Computed values

Formula  Space group  Case  Theory  Remark  Result
Ca₃Ta–HfSiO₄ interface  -  -  r2SCAN  a learned potential made the glass  work function of the parted electrode 2.73 eV
P6/mmm LaCu₂(10-11)/I4₁/amd Mo₂N(001) junction, fit 2  -  -  r²SCAN+rVV10  -  work of separation 2.73 J/m²; shortest distance across 2.00 Å; contact potential -0.557 eV
Y₂Mo₃Si₄  P2₁/c, No. 14  (110) face  r2SCAN  -  work function 2.81 eV
YOI/GeI₂ bilayer  -  -  r²SCAN+rVV10 with HSE06 band edges  this method failed a lab check: barrier for holes  hole barrier from the lower sheet into the upper 0.601 eV
P213 ZrOS(110) on Ia-3 Tm2O3(110)  -  -  r²SCAN+rVV10  -  work of separation 1.29 J/m²; shortest distance across 1.86 Å; interface dipole 2.50 eV
Pmc21 AlInN2(100) [wurtzite (11-20)] on Pm-3m CsBr(110)  -  -  r²SCAN+rVV10 with HSE06 band edges  -  valence offset (film less substrate) 1.24 eV; conduction offset (film less substrate) -1.81 eV
P2₁/c TaON(11-1)/P2₁/c Ag₂SiS₃(001) junction, fit 2  -  -  r²SCAN+rVV10  -  work of separation 0.522 J/m²; shortest distance across 2.22 Å; interface dipole -0.116 eV
Fm-3m TiN(100)/Pm-3m RbHgF₃(100) junction  -  -  r²SCAN+rVV10  -  shortest distance across 1.76 Å; interface dipole -1.97 eV